First-principles data

Task: estimate the SCAN result for the (0001) surface of Te (P3121) (6.0 Å film).
Answer: ionization potential (IP) 5.75 eV
Experiment gives Te (P3121) an ionisation energy of 4.9 eV (photoemission threshold).

Task: estimate the DFT (PBEsol) result for a 2D slab of α-BrNTi (Pmmn) (layer number N = 1).
Answer: ionization potential (IP) 6.37 eV

Task: estimate the DFT (r2SCAN) result for a (11-20)-oriented surface of In<sub>2</sub>NSb (R3m) (3.9 Å thick film).
Answer: ionization potential (IP) 5.15 eV

Q: What does DFT (LDA) give for a 2D slab of MoSeTe (R3m) (2-layer stack) (remark: doubtful)?
A: The ionization potential (IP) is 5.73 eV.

Q: What does DFT (LDA) give for the (11-20) surface of CdHgSSe (R3m) (4.2 Å film)?
A: The ionization potential (IP) is 5.73 eV.

Task: estimate the DFT (PBE) result for a 2D slab of ordered Ge<sub>2</sub>PBr<sub>0.5</sub>Cl<sub>0.5</sub> (remark: doubtful).
Answer: ionization potential (IP) 5.35 eV

Q: What does PBE+D3(BJ) give for a (11-20)-oriented surface of ordered Al<sub>0.5</sub>Ga<sub>0.5</sub>As (P3m1) (16.0 Å thick film)?
A: The ionization potential (IP) is 5.03 eV.

Task: estimate the DFT (PBE) result for a (11-20)-oriented surface of ordered HgS<sub>0.2</sub>Se<sub>0.4</sub>Te<sub>0.4</sub> (R3m) (6.8 Å thick film).
Answer: ionization potential (IP) 5.24 eV

Task: estimate the r2SCAN+rVV10 result for a (010)-oriented surface of In<sub>2</sub>N<sub>5</sub>Sc<sub>2</sub>Y (Imm2) (9.2 Å thick film).
Answer: ionization potential (IP) 4.07 eV

Task: estimate the HSE06@PBE result for a (110)-oriented surface of BeO<sub>2</sub>Zn (I-42d) (9.0 Å thick film).
Answer: ionization potential (IP) 7.82 eV

Q: What does HSE06@PBE give for the (110) surface of rutile GeO2 (P42/mnm) (9.4 Å film)?
A: The ionization potential (IP) is 9.02 eV.

Task: estimate the optB86b-vdW result for a (001)-oriented surface of scheelite O<sub>4</sub>SrW (11.8 Å thick film).
Answer: ionization potential (IP) 7.34 eV

Task: estimate the HSE06@PBE result for the (110) surface of HfSiO4 (I41/amd) (9.4 Å film).
Answer: ionization potential (IP) 9.16 eV

Q: What does DFT (PBEsol) give for the (0001) surface of hexagonal La2O3 (P-3m1) (18.1 Å film)?
A: The ionization potential (IP) is 5.51 eV.

Task: estimate the DFT (LDA) result for a (100)-oriented surface of ordered Sn<sub>0.5</sub>Ge<sub>0.5</sub>O<sub>2</sub> (Cmmm) (9.8 Å thick film).
Answer: ionization potential (IP) 8.17 eV

Task: estimate the HSE06@PBE result for a 2D slab of beta-InSe (layer number N = 1).
Answer: ionization potential (IP) 6.45 eV

Q: What does DFT (PBEsol) give for the (001) surface of orthorhombic LaScO3 (Pnma) (11.3 Å film)?
A: The ionization potential (IP) is 5.59 eV.

Task: estimate the DFT (PBE) result for a 2D slab of Br<sub>6</sub>MgSn.
Answer: ionization potential (IP) 7.32 eV

Task: estimate the DFT (PBEsol) result for a (100)-oriented surface of O<sub>4</sub>SiTi (Cmmm) (12.5 Å thick film).
Answer: ionization potential (IP) 7.59 eV

Q: What does PBE+D3 give for a (100)-oriented surface of ordered GaAs<sub>0.8</sub>Sb<sub>0.2</sub> (Imm2) (8.2 Å thick film)?
A: The ionization potential (IP) is 4.83 eV.

Task: estimate the PBE+D3 result for a 2D slab of MgO<sub>4</sub>Sn<sub>3</sub> (Cm) (layer number N = 1) (remark: doubtful).
Answer: ionization potential (IP) 3.34 eV

Task: estimate the rVV10 result for a sheet of WSeTe (P63mc) (2 layers) (remark: doubtful).
Answer: ionization potential (IP) 5.42 eV

Task: estimate the optB88-vdW result for a sheet of InGaSeTe (P3m1) (3 layers) (remark: doubtful).
Answer: ionization potential (IP) 5.17 eV

Task: estimate the PBE+D3(BJ) result for a 2D slab of GaS<sub>3</sub>Sc (P3m1) (layer number N = 1) (remark: doubtful).
Answer: ionization potential (IP) 5.00 eV

Task: estimate the hybrid DFT (HSE06) result for a (11-20)-oriented surface of CeO<sub>3</sub>Sr (P3m1) (5.7 Å thick film).
Answer: ionization potential (IP) 5.09 eV

Q: What does DFT (PBEsol) give for a (100)-oriented surface of ordered Si<sub>0.5</sub>Ge<sub>0.5</sub> (Iba2) (H-passivated thin film, t = 6.8 Å)?
A: The ionization potential (IP) is 4.20 eV.

Q: What does DFT (LDA) give for a sheet of CdPbO2 (P4mm) (4 layers) (remark: doubtful)?
A: The ionization potential (IP) is 3.72 eV.

Q: What does HSE06@PBE give for a (001)-oriented surface of orthorhombic H<sub>2</sub>Sr (7.2 Å thick film)?
A: The ionization potential (IP) is 5.18 eV.

Task: estimate the PBE+D3(BJ)+SOC result for a 2D slab of beta-GaSe (layer number N = 1).
Answer: ionization potential (IP) 5.82 eV
Measurements on GaSe (phase not stated) find an ionisation energy of 5.4 eV.

Task: estimate the DFT (r2SCAN) result for a (110)-oriented surface of beta-Lu<sub>2</sub>O<sub>7</sub>Si<sub>2</sub> (5.3 Å thick film).
Answer: ionization potential (IP) 6.76 eV

Q: What does HSE06@PBE give for a (11-20)-oriented surface of CdF<sub>4</sub>Sr (R-3m) (4.0 Å thick film)?
A: The ionization potential (IP) is 8.82 eV.

Task: estimate the PBE+rVV10L result for arsenic at the sulfur position (AsS) in a sheet of ordered AlTe<sub>0.5</sub>Se<sub>0.25</sub>S<sub>0.25</sub> (1 in every 4 substituted) (remark: doubtful).
Answer: ionization potential (IP) 5.08 eV